Calculated properties

| crystal | space group | case | method | remark | result | experiment |
|---|---|---|---|---|---|---|
| B1 NaCl(001) | - | film thickness 8.4 Å | PET-MAD-S 1.6 (machine-learned potential) | - | surface formation energy 0.20 J m⁻² | surface energy 0.3 J/m² ((001) face, extrapolated to 0 K, cleavage or contact angle) |
| ordered Hf0.5Zr0.5S2 | P-3m1 | phosphorus-for-sulfur substitution (next to 3 Hf), +1.5% biaxial strain in the (0001) plane, 1/16 doping | r²SCAN | doubtful: it includes the strain energy of another functional's geometry | energy of substitution 3.03 eV | - |
| TiMoCN | P3m1 | silicon-for-carbon substitution (site 2 of 2), 1-in-8 replacement | LDA | doubtful: it includes the strain energy of another functional's geometry | energy of substitution 2.25 eV | - |
| rutile VO2(100) | - | film thickness 9.1 Å | GGA-PBE | - | work function φ 5.58 eV | VO2 (P21/c): work function 4.81 eV |
| W2MoSi6(001) | C2/m | film thickness 8.9 Å | WC | doubtful: it includes the strain energy of another functional's geometry | surface formation energy 3.06 J m⁻² | - |
| Ba2Sn2HfZr3O12 | Cm | - | GGA-PBE | - | atomic volume 15.0 Å3/atom | - |
| Ga2AlAs3(100) | Imm2 | film thickness 6.0 Å | GGA-PBEsol | - | surface formation energy 0.78 J m⁻² | - |
| CuCl | - | (110) film, about 9 Å thick, with F for the outermost Cl | HSE06 | - | EA 3.86 eV | - |
| MoS2 | - | Fe substituting for Mo in a sheet, 1 in 12 | GGA-PBEsol | - | cell parameter a 3.136 angstrom; distance between the outermost atomic planes 3.136 angstrom; avg. dopant–NN distance (6 neighbors) 2.274 angstrom; relative change in area per atom -0.293 % | - |
| BiSb3Te6 | - | germanium-for-antimony substitution (site 1 of 3) in a sheet, 1-in-6 replacement | GGA-PBEsol | doubtful | work function φ 5.00 eV | - |
| HfSnSiGeO8 | I-4 | - | GGA-PBE | doubtful: it includes the strain energy of another functional's geometry | mixing energy relative to HfSnGe2O8 and HfSnSi2O8 in the I-4 structure 12.39 meV per atom | - |
| monoclinic YNbO4(110) | - | film thickness 9.6 Å | HSE06@PBE | - | theoretical bandgap 5.42 eV | bulk YNbO4 (C2/c): optical gap 4.3 eV (luminescence excitation spectrum) |
| SnSiC2 | P63mc | - | GGA-PBEsol | - | cell parameter a 3.320 angstrom; cell parameter along the c axis 10.93 angstrom | - |
| Mg2GeSiN4 | Pc | neutral germanium on the magnesium site (site 2 of 2), 32-atom host supercell, chemical potentials taken from the elemental phases | rev-vdW-DF2 | doubtful: it includes the strain energy of another functional's geometry | formation energy 4.20 eV | - |
| Pt3SSe5 | P3m1 | neutral platinum vacancy (site 2 of 3), 36-atom host supercell, chemical potentials taken from the elemental phases | optB88-vdW | doubtful: it includes the strain energy of another functional's geometry | formation energy 2.15 eV | - |
| SnGe2SeTe2(11-20) | P3m1 | film thickness 6.3 Å | GGA-PBEsol | doubtful: it includes the strain energy of another functional's geometry | surface formation energy 0.47 J m⁻² | - |